Simulation summary

Within r2SCAN+rVV10, the (001) facet of Cd4Cl6O13Te6 [P-1] is found to have a specific surface energy of 0.3 J/m².